Computed values

The initial uptake of tricarbonyl(2,3-dimethylbutadiene)ruthenium with no inhibitor on bare cubic TaN(100), distorted versus methylated amorphous SiO2 (a model of SiOCH), with 2.8 Si-CH3 and 1.4 OH per nm² (precursor at 10 Pa) was studied in transition-state theory on r2SCAN+rVV10 (no better than guessing on published processes) (remark: this method missed its lab check on sticking probabilities; first steps on ideal surfaces, not a film's selectivity; one patch of a glass that a learned potential made; the limits are for a further step that takes 1 s or no time; the slab may have a lower form; this approach missed its lab check on selectivity; uptake on SiOCH may be too low; uptake on TaN(100) may be too high), where its lower limit of lg(r_TaN(100)/r_SiOCH) at 250 °C equals 12.0, its lower limit of lg(r_TaN(100)/r_SiOCH) at 350 °C equals 11.1, its upper-bound log10 uptake-rate ratio TaN(100)/SiOCH at 250 °C equals 13.6 and its upper-bound log10 uptake-rate ratio TaN(100)/SiOCH at 350 °C equals 13.7.